Calculated properties

| Crystal | Symmetry | Case | Method | E_form [eV] |
|---|---|---|---|---|
| monoclinic Ag₄GaSn | C2/m | neutral V_Ag center (next to 7 Ag, 1 Ga and 4 Sn), 24-atom cell, from the pure elements | PBEsol | 0.3 |
| cubic W₃Mo | Fm-3m | neutral V_W center (next to 4 Mo and 4 W), 32-atom cell, Mo-rich | PET-OMat-S (machine-learned potential) | 3.2 |